crystal; symmetry; method; magnetic moment [μB/atom]
Na3LaO2(O2); P63/mmc; r2SCAN meta-GGA; 0.00